DFT results

Calculations on Pt4ZnGaSi (P4/mmm) with PBEsol yield a volume of 14.8 Å³/atom.